First-principles data

crystal, space group, system, functional, remark, result
Zn2AlO2N, Cmc21, temperature: 300, DFT (r2SCAN), -, mean lattice thermal conductivity with one isotope of each element at 300 K by the Boltzmann equation in r2SCAN 27.08 W/(m K); share of the heat-carrying phonons' scattering that is by four-phonon collisions at 300 K by the Boltzmann equation in r2SCAN 7.0 %; free path beyond which half of the heat is carried at 300 K by the Boltzmann equation in r2SCAN 152.1 nm
AgSb4Te7, P-3m1, -, r2SCAN+rVV10, "without scattering by electrons; metallic, and in good metals electrons carry most of the heat; the lattice part leaves out scattering by electrons, so may be too high", mean lattice thermal conductivity with one isotope of each element at 300 K by the Boltzmann equation in r2SCAN 1.25 W/(m K); lattice thermal conductivity in its best direction at 300 K by the Boltzmann equation in r2SCAN 1.66 W/(m K)
Gd4Mo4O11, Pbam, -, DFT (r2SCAN), without scattering by spins, mean lattice thermal conductivity with one isotope of each element at 300 K by the Boltzmann equation in r2SCAN 6.70 W/(m K)
Mg3Al2Se6, R-3m, temperature: 300, r2SCAN+rVV10, -, mean lattice thermal conductivity with one isotope of each element at 300 K by the Boltzmann equation in r2SCAN 5.14 W/(m K); share of the heat-carrying phonons' scattering that is by four-phonon collisions at 300 K by the Boltzmann equation in r2SCAN 7.6 %; free path beyond which half of the heat is carried at 300 K by the Boltzmann equation in r2SCAN 27.2 nm
Sb8Te9, R-3m, -, r2SCAN+D4, without scattering by electrons, mean lattice thermal conductivity with one isotope of each element at 300 K by the Boltzmann equation in r2SCAN 1.37 W/(m K); lattice thermal conductivity in r2SCAN with dispersion forces at 300 K in the best direction 1.8 W/(m K)
ordered Mg0.8Zn0.2Se, Cmc21, temperature: 300, DFT (r2SCAN), -, mean lattice thermal conductivity with one isotope of each element at 300 K by the Boltzmann equation in r2SCAN 12.68 W/(m K); share of the heat-carrying phonons' scattering that is by four-phonon collisions at 300 K by the Boltzmann equation in r2SCAN 14.7 %; free path beyond which half of the heat is carried at 300 K by the Boltzmann equation in r2SCAN 122.0 nm; lattice thermal conductivity along a at 300 K by the Boltzmann equation in r2SCAN 10.22 W/(m K); lattice thermal conductivity along b at 300 K by the Boltzmann equation in r2SCAN 11.98 W/(m K); lattice thermal conductivity along c at 300 K by the Boltzmann equation in r2SCAN 13.89 W/(m K)
ordered Bi2Te2.5S0.5, R-3m, temperature: 300, r2SCAN+rVV10, -, mean lattice thermal conductivity with one isotope of each element at 300 K by the Boltzmann equation in r2SCAN 1.49 W/(m K); share of the heat-carrying phonons' scattering that is by four-phonon collisions at 300 K by the Boltzmann equation in r2SCAN 10.1 %; free path beyond which half of the heat is carried at 300 K by the Boltzmann equation in r2SCAN 24.3 nm